{"compound": "Cd3HgSe2Te2", "space_group": "P3m1", "method": "r2SCAN", "remark": "without LO-TO splitting", "top zone-centre optical mode [cm-1]": 186}
{"compound": "InGa2P3", "space_group": "Pmm2", "method": "r2SCAN", "frequency of the lowest Γ-point optical mode (negative values denote imaginary frequencies) [cm-1]": 60.77, "orientation-averaged phonon thermal conductivity at 300 K [W/mK]": 42.61, "isotopically pure lattice thermal conductivity κ_pure at 300 K, averaged over x, y and z [W/mK]": 44.10}